DFT results

| formula | symmetry | theory | result |
|---|---|---|---|
| LaWO4F | C2/m | r²SCAN | mean Bader basin volume (La) 18.1 Å³; mean Bader basin volume (W) 11.9 Å³; mean Bader basin volume (F) 17.7 Å³; mean Bader basin volume (O) 18.2 Å³ |
| PS2Ti2 | R-3m, rhombohedral | r2SCAN+rVV10 | nearest neighbours (Ti–S) 2.42 Å; nearest neighbours (Ti–P) 2.48 Å |
| Ba2BrH2IO2 | P3m1, trigonal | r2SCAN shifted to the HSE06 gap | refractive index at long wavelengths 1.76; electronic permittivity 3.11; refractive index at 589 nm 1.80; birefringence at long wavelengths 0.031; birefringence at 589 nm 0.032; Abbe number 33 |
| Y2Ge9 | Pmmn | r²SCAN | nearest neighbours (Ge–Ge) 2.48 Å; nearest neighbours (Y–Ge) 2.93 Å |
| Ba4InIr | C2/c, monoclinic | r²SCAN | net spin moment (with spin-orbit coupling) 0.10 μB per formula unit |
| Cs3In2Bi3 | Cmcm | r2SCAN+rVV10 | mean Bader basin volume (Cs) 40.6 Å³; mean Bader basin volume (In) 30.5 Å³; mean Bader basin volume (Bi) 48.4 Å³ |
| Li3O6TiV2 | P-1, triclinic | r2SCAN+U | nearest neighbours (Ti–O) 1.95 Å; nearest neighbours (V–O) 2.01 Å; nearest neighbours (Li–O) 2.04 Å |
| Ag4F6Ni | P4/mnc, tetragonal | r2SCAN+U | effective density of valence states at 300 K 4.6e+20 per cm³; distance to the next valence band of its spin 0.00 eV; distance to the valence top of the other spin 0.02 eV |
| Mo2Ni3O11Se | P-1, triclinic | r2SCAN+U | bulk over shear modulus 2.19; longitudinal sound speed 6.21 km/s; transverse sound speed 3.31 km/s; mean sound speed 3.70 km/s; Debye temperature 484 K; minimum lattice thermal conductivity 1.4 W/(m K) |
| As4Cd2GeSn | I-4, tetragonal | r²SCAN | r2SCAN gap without the coupling 0.09 eV |
| Ru8ScY3 | R3m, rhombohedral | r²SCAN | energy of formation -0.30 eV/atom |
| C18H20N4NiO6 | P-1, triclinic | HSE | theoretical band gap 4.49 eV |